| crystal | symmetry | case | experiment | functional | remark | result |
|---|---|---|---|---|---|---|
| Na6AsPSe8 | #81 | +1.5% biaxial strain in the (001) plane | - | PBEsol | - | lattice parameter a 7.363 Å; c 7.206 Å; calculated density 3.722 g/cc; mean NN distance 2.548 Å; shortest P–neighbor distance in the first coordination shell 2.232 Å; distance from phosphorus to the furthest atom in its first coordination sphere 2.232 Å |
| cubic CaTiO3 | #221 | - | CaTiO3 (Pnma): Debye temperature = 750 K (calorimetric, from low-temperature heat capacity); CaTiO3 (perovskite, Pnma): longitudinal speed of sound = 8.84 km/s (isotropic aggregate value), transverse speed of sound = 5.07 km/s (isotropic aggregate) | rigid-ion Morse (force field) | - | longitudinal acoustic velocity (polycrystalline average) 8.959 km s⁻¹; S-wave velocity of the polycrystalline material 5.149 km s⁻¹; elastic-constant Debye temperature TD 756.7 K |
| GaTaSe4 | #10 | -1.5% uniaxial strain along [001] | - | PBE+D3(BJ) | - | distance from tantalum to the furthest atom in its first coordination sphere 2.597 Å; mean lateral strain ε_lat 0.393 % |
| Ta2Nb2AsP3 | Pmm2 | -2.4% uniaxial strain along [100] | - | r2SCAN | - | distance from tantalum to the furthest atom in its first coordination sphere 2.613 Å; mean lateral strain ε_lat 0.756 % |
| HfSi3O8 | #12 | - | - | SevenNet-l3i5 (machine-learned potential) | - | volume 9.1 Å³/atom |
| BiAlO3 | #160 | -1% biaxial strain in the (0001) plane | - | HSE06@PBE | - | theoretical bandgap energy 4.01 eV |
| KCuCl3 | #221 | - | - | WC | - | density of electronic states g(E) within roughly 0.2 eV on either side of the Fermi level 0.318 states/eV per atom |
| HfTe2 | #164 | - | - | LDA | - | density of electronic states g(E) within roughly 0.2 eV on either side of the Fermi level 0.309 states/eV per atom; average vF 5.598 10⁵ m/s |
| Pb2HfSnO6 | #123 | - | - | PBEsol | - | volume 13.7 Å³/atom |
| AuCuSn2 | #51 | - | - | AM05 | doubtful: it includes the strain energy of another functional's geometry | enthalpy of formation -0.10 eV per atom |
| AgCuSnBi | P3m1 | - | - | MACE-MPA-0 (machine-learned potential) | without LO-TO splitting | highest-frequency Γ mode without LO–TO splitting 149 1/cm |
| ordered Sc0.75In0.25N | #12 | +0.75% biaxial strain in the (001) plane | - | PBE | - | lattice parameter a 10.76 Å; b-axis length 3.263 Å; c 5.570 Å; calculated density 5.272 g/cc; mean NN distance 2.244 Å; shortest N–neighbor distance in the first coordination shell 2.216 Å |
| ordered In0.5Ga0.5As0.5Sb0.5 | #25 | +0.75% biaxial strain in the (001) plane | - | PBEsol | - | lattice parameter a 4.322 Å; b-axis length 4.357 Å; c 6.067 Å; calculated density 5.541 g/cc; mean NN distance 2.590 Å; shortest As–neighbor distance in the first coordination shell 2.537 Å |
| Ta2NbP3 | P-6m2 | - | - | PBE | - | volume 16.0 Å³/atom |
| SrH4As2O8 | #2 | - | - | PBE | doubtful | reciprocal of the direction-averaged inverse hole effective mass 8.117 m_0 |
| In2ScAlO6 | #187 | - | - | AM05 | - | enthalpy of formation -2.46 eV per atom |
| ordered In0.375Ga0.25Al0.375N | #156 | +2.4% uniaxial strain along [11-20], other dimensions held | - | SevenNet-0 (machine-learned potential) | - | E_strained − E_unstrained 5.975 meV atom⁻¹; stress along the uniaxial loading direction (positive for tension) 6.078 GPa |
| Li8GeO6 | #148 | +1.6% biaxial strain in the (0001) plane, other dimensions held | - | PBEsol | - | electron band mass 0.63 m_0 |
| ordered Hf0.5Zr0.25Ti0.25NBr | - | two-dimensional crystal, +0.75% biaxial strain in its plane | - | LDA | - | theoretical direct gap Eg,dir 1.281 eV |
| SiC | P3m1 | +1.12% shear strain between [0001] and [1-100] | unstrained SiC (21R): band gap = 2.85 eV (4 K, indirect, exciton energy gap (exciton binding energy not added)) | GW (G₀W₀@PBEsol) | - | theoretical bandgap energy 2.53 eV |
| TaSn2Se6 | #164 | +2% biaxial strain in the (0001) plane | - | PBE+D3(BJ) | - | theoretical bandgap energy 0.00 eV |
| Al4PSbAs2 | I-4 | +2.4% biaxial strain in the (110) plane | - | r2SCAN | - | reciprocal of the direction-averaged inverse hole effective mass 0.262 m_0; E_strained − E_unstrained 12.94 meV atom⁻¹; half-trace of the in-plane stress tensor (compression negative) 3.547 GPa |
| HgSiO3 | #12 | - | - | HSE06@PBE | - | theoretical direct gap Eg,dir 2.263 eV |
| GaAl2AsSb2 | #156 | - | - | AM05 | - | theoretical bandgap energy 0.41 eV |